Calculated properties

With B3LYP-D4/C-PCM, we obtain for the first transition state in the aqueous cleavage of the Si-Si bond of SiH(SiH3)2-SiH3 (a cluster model of silicon) by HF2⁻ with NH4⁺ (3 further explicit waters, etchant at 1 mol/L, its parts already together, associative path; at this point: Si-F forms) a r(Si–Si_leaving) of 2.414 Å, a magnitude of the imaginary wavenumber of 92 cm⁻¹, a bond-forming Si–F distance of 2.132 Å and a ∠(incoming group···central atom–leaving group) of 177 deg. Calculations on polar orthorhombic (Pca21) Hf0.5Zr0.5O2 with Al on 3.12% of the cation sites, Y on 3.12% of the cation sites and compensating vacancies on 1.56% of the O sites (stress-free, one quasi-random Hf15Zr15AlYO63 cell, uniform polarization reversal with the polar and spacer layers swapping roles) with PBEsol (remark: not checked against measurements) yield an energy difference between the reversed and initial states at fixed dopant positions of 21.9 meV per formula unit and a P<sub>sp</sub> (half the switching charge along c) of 47.1 μC cm⁻². With r2SCAN, we obtain for an O atom (bonded to 2 Ga and 2 Zn; 3.71 Å from the defect) at an O vacancy (charge +2; the missing O was bonded to 1 Ga and 2 Zn; nearest metals Zn at 2.5 Å, Zn at 2.5 Å, Ga at 2.9 Å, Ga at 3.1 Å and Ga at 3.4 Å) in a-GaZnO (Ga:Zn = 1:2) (remark: such values missed their lab check; a learned potential made the glass; includes a lasting rearrangement of the glass; the sign means little, as η is near 1) an electric quadrupole coupling constant C_Q of the O-17 nucleus of -2.74 MHz and a quadrupolar asymmetry of 0.98. Calculations on single V atom on freestanding pristine monolayer 1H-WSe<sub>2</sub> (where it lands) with r²SCAN+rVV10 yield a Bader charge of V of 0.84 e, a Hirshfeld moment on V of 3.41 μ_B, a total spin moment M<sub>tot</sub> of 5 μ_B, a shortest V–Se distance d<sub>min</sub> of 2.43 Å and a shortest V–W distance d<sub>min</sub> of 3.00 Å. With r²SCAN+rVV10, we obtain for a (110) slab in vacuum with 7 cation layers cleaved from bulk rock-salt GaN (space group Fm-3m) (bare) (remark: not checked against measurements; unsure, as the film's gap is nearly or fully closed in r2SCAN+rVV10; only metastable; rough) a triplet energy relative to the singlet of 1.4 eV. With r²SCAN+rVV10, we obtain for a bilayer of WSSe (S-W-Se from the bottom) on MoSSe (S-Mo-Se from the bottom) sliding from AbA BaB to AbA CbC stacking (sites lettered from the bottom, anions in capitals, strained to a common lattice) (remark: not checked against measurements) a switchable out-of-plane polarization P_2D (half the absolute change in dipole per area) of 0.071 pC/m, a layer-layer binding energy in the AbA BaB registry of 21.80 meV/Å², a barrier height ΔE for sliding out of the AbA BaB registry of 22.90 meV per unit cell, an area-normalised barrier to interlayer sliding from AbA BaB stacking of 2.525 meV/Å², an energy barrier for sliding out of the AbA CbC configuration of 4.49 meV per unit cell and a maximum interlayer shear stress for sliding out of AbA BaB stacking of 548 MPa. Calculations on rhodium (Rh) [Fm-3m, no. 225] (in tension along [100], other stresses relaxed) with PBEsol (remark: past the first instability in r2SCAN) yield a tensile stress (true) at 27.5% extension of 39.9 GPa, a tensile stress (true) at 30% extension of 40.3 GPa, a tensile stress (true) at 32.5% extension of 40.3 GPa, a tensile stress (true) at 35% extension of 39.9 GPa and a tensile stress (true) at 37.5% extension of 39.3 GPa. With transition-state theory with Eckart tunneling on PBE0-D3(BJ)//ωB97X-D3(BJ), we obtain for the gas-phase ligand-exchange reaction MoF<sub>6</sub> + BCl<sub>3</sub> → MoClF<sub>5</sub> + BCl<sub>2</sub>F (remark: not checked against measurements) a common logarithm of the high-pressure limiting rate coefficient in cm³ molecule⁻¹ s⁻¹ at 100 °C of -24.3, a common logarithm of the high-pressure limiting rate coefficient in cm³ molecule⁻¹ s⁻¹ at 200 °C of -22.2, a common logarithm of the high-pressure limiting rate coefficient in cm³ molecule⁻¹ s⁻¹ at 300 °C of -20.7 and a common logarithm of the high-pressure limiting rate coefficient in cm³ molecule⁻¹ s⁻¹ at 400 °C of -19.7. With RPBE//rev-vdW-DF2, we obtain for the CO overlayer on tetragonal MoSi<sub>2</sub>(110) (mixed Mo/Si termination) (1.25 nm² cell) (remark: not checked against measurements; a forced packing, past saturation) an average chemisorption or physisorption energy per adsorbate at 12.0 per nm², negative if bound of -0.53 eV, an average chemisorption or physisorption energy per adsorbate at 13.6 per nm², negative if bound of -0.27 eV and an average chemisorption or physisorption energy per adsorbate at 16.8 per nm², negative if bound of 0.17 eV. Calculations on the reaction O-H* + Hf(MeCp)2Me2 → O-Hf(MeCp)Me2* + MeCpH (Hf(MeCp)2Me2 = dimethylbis(methylcyclopentadienyl)hafnium) at a full inhibitor layer of butanethiol (bound by BuSH + OH* → C4H9S* + H2O; 3.3 per nm²) on OH-terminated amorphous HfO<sub>2</sub> (6.7 OH nm⁻²) (1.19 nm² cell, gas at 10 Pa) with transition-state theory on HSE06-D3(BJ)//r²SCAN+rVV10 (remark: not checked against measurements; a higher saddle may lie on the way; a surface atom is drawn up, over an unknown barrier; an unconfirmed saddle; one patch of a glass that a learned potential made; with estimated vibrations) yield a decadic logarithm of the rate coefficient in s⁻¹ for reaction out of the adsorbed state at 250 °C of -17.1. Calculations on brookite TiO2 with 4 Al for Ti and 4 Ta for Ti in 8 formula units (lowest arrangement found, stress-free) with LDA (remark: the same calculation in r2SCAN+rVV10 missed its lab check; these methods wrongly put other TiO2 phases below rutile; the brookite cell's phonons weren't tested) yield a ΔE<sub>tot</sub> w.r.t. the rutile-type phase of -19.0 meV per formula unit. With HSE06 on r²SCAN geometries, we obtain for a Zn atom (bonded to 4 O and 1 H; to 4 O without the defect; 1.74 Å from the defect) at interstitial H (charge -1; as H on metal; nearest metals Zn at 1.7 Å, Zn at 1.7 Å, In at 2.8 Å, Ga at 3.0 Å and Zn at 3.4 Å) in amorphous phase of In-Ga-Zn-O with 1:1:4 cation stoichiometry (remark: such values missed their lab check; a learned potential made the glass; usually not the lowest form at this charge; the sign means little, as η is near 1) a ⁶⁷Zn quadrupolar coupling constant C_Q of 23.8 MHz. Calculations on an intermediate formed when TiBr4 undergoes gas-phase ligand exchange with AlCl3 to yield TiBr3Cl and AlBrCl2 (singlet spin state, old bonds retained alongside the new) with PW6B95-D3(BJ)//ωB97X-D3(BJ) (remark: not checked against measurements) yield a relative enthalpy ΔH at 298 K (isolated reactants taken as zero) of -58.3 kJ/mol. With ωB97M-V//ωB97X-D3(BJ), we obtain for the gas-phase dissociative ionization e⁻ + CH2NMe2 → CH3N(CH)CH3 + H⁺ + 2 e⁻ (parent molecule: dimethylaminomethyl radical) (remark: not checked against measurements) a thermochemical threshold at 0 K of 16.42 eV. Calculations on the reaction of an adsorbed hydrogen atom with Ti(CH<sub>3</sub>)Cl<sub>3</sub>* to produce surface-bound TiCl<sub>3</sub> and CH<sub>4</sub> species on the Si-terminated C49-TiSi<sub>2</sub>(021) facet (unit cell with a < c < b) with harmonic transition-state theory on RPBE//rev-vdW-DF2 (remark: a lower minimum lies just before the saddle; DFT didn't follow the whole path) yield a log₁₀(k<sub>1</sub>/s⁻¹), forward step, per site with θ = 1 for each adsorbed reactant, T = 200 °C of 1.4, a log₁₀(k<sub>1</sub>/s⁻¹), forward step, per site with θ = 1 for each adsorbed reactant, T = 300 °C of 3.1 and a log₁₀(k<sub>1</sub>/s⁻¹), forward step, per site with θ = 1 for each adsorbed reactant, T = 400 °C of 4.3. With HSE06 (partly with r²SCAN force constants) + T-matrix and Boltzmann transport, we obtain for As on In's site in bixbyite In2O3 [Ia-3] (S6-symmetric In site, charge +2, no free-carrier scattering, 1e20 defects/cm³) (remark: the same calculation in r2SCAN missed its lab check on dopants that give free carriers; the defect's scattering is probably a little low) a k<sub>L</sub> (T = 200 K) of 19.3 W/m·K, a k<sub>L</sub> (T = 400 K) of 8.73 W/m·K and a k<sub>L</sub> (T = 600 K) of 5.95 W/m·K. Calculations on Si-site C (C<sub>Si</sub>) in zinc-blende Ge<sub>0.5</sub>Si<sub>0.5</sub> (ordered model, neutral) with r²SCAN + T-matrix and Boltzmann transport (remark: this method missed its lab check; the real, disordered material conducts heat much less well) yield a defect concentration for a 10% reduction in lattice thermal conductivity at 300 K of 2e+19 cm^-3 and a defect concentration for a 50% reduction in lattice thermal conductivity at 300 K of 3.9e+20 cm^-3. With r²SCAN-D4//ωB97X-D3(BJ), we obtain for gaseous ZrCl3(acac) (name: (acetylacetonato)trichlorozirconium) (remark: not checked against measurements) a vertical IE of 9.26 eV, an ionization energy (adiabatic) of 8.98 eV, an EA_vert of 1.36 eV, an EA_adiab of 1.84 eV and a vertical detachment energy of the anion of 2.28 eV. With r2SCAN, we obtain for an O atom (bonded to 2 In, 1 Ga and 1 Zn; to 1 In, 1 Ga and 2 Zn without the defect; 1.80 Å from the defect) at an O vacancy (charge 0; the missing O was bonded to 3 In and 1 Ga; nearest metals In at 2.0 Å, Ga at 2.0 Å, In at 2.2 Å, In at 2.5 Å and Zn at 3.5 Å) in amorphous InGaZnO4 of low density (4.75 g/cm³) (remark: such values missed their lab check; a learned potential made the glass) an electric quadrupole coupling constant C_Q of the O-17 nucleus of -1.91 MHz and a quadrupolar asymmetry of 0.88. With ωB97M-V//r²SCAN+rVV10, we obtain for the reaction Al(NMe2)* + 2 F* → Al vacancy + AlF2(NMe2)(g) at a top Al atom (originally bonded to 5 F) on α-AlF<sub>3</sub>(01-12) at the pentacoordinated surface site (1.92 nm² cell) (remark: not checked against measurements; a state may be metastable) a desorption energy of the volatile etch product of 5.20 eV. With scalar-relativistic Hartree-Fock, we obtain for the isolated neutral Si–Te diatomic system (lowest electronic state found, relative to the separate atoms) (remark: not checked against measurements) an interatomic potential at 0.25 Å of 7776.5 eV, an interatomic potential at 0.3 Å of 5193.8 eV, an interatomic potential at 0.35 Å of 3601.0 eV, an interatomic potential at 0.4 Å of 2538.5 eV, an interatomic potential at 0.45 Å of 1838.7 eV and an interatomic potential at 0.5 Å of 1369.3 eV. Calculations on the reaction Ir(C2H4)2(Cp)* → Ir(C2H4)2* + (Cp)* on Ir(211) with harmonic transition-state theory on r²SCAN+rVV10//rev-vdW-DF2 (remark: the same calculation in rev-vdW-DF2 missed its lab check on barriers; it probably has a faster way to split; DFT didn't follow the whole path) yield a log10 of the rate constant of the forward reaction in s⁻¹ at 200 °C of 8.0, a log10 of the rate constant of the forward reaction in s⁻¹ at 300 °C of 8.9, a log10 of the rate constant of the forward reaction in s⁻¹ at 400 °C of 9.6, a log10 of the reverse reaction rate per site in s⁻¹ at unit coverages and 300 °C of -11.8 and a reactive sticking coefficient at 300 °C (log10) of 0.0. Calculations on the isolated neutral Se–Ru diatomic system (lowest electronic state found, relative to the separate atoms) with scalar-relativistic LDA (remark: not checked against measurements) yield an interatomic potential at 0.3 Å of 9285.8 eV, an interatomic potential at 0.35 Å of 6186.1 eV, an interatomic potential at 0.4 Å of 4322.8 eV, an interatomic potential at 0.45 Å of 3130.2 eV, an interatomic potential at 0.5 Å of 2233.1 eV and an interatomic potential at 0.6 Å of 1190.6 eV. Calculations on Sc-doped polar orthorhombic ZrO<sub>2</sub> (Pca2₁) with Sc on 6.25% of cation sites and charge-compensating vacancies on 1.56% of O sites ((111) film at 0% biaxial strain, one quasi-random Zr30Sc2O63 cell, uniform polarization reversal with the polar and spacer layers swapping roles) with PBEsol (remark: not checked against measurements) yield an activation barrier for ferroelectric switching of 35.5 meV per formula unit, an energy difference between the reversed and initial states at fixed dopant positions of 13.4 meV per formula unit and a P<sub>sp</sub> (half the switching charge along c) of 50.1 μC cm⁻².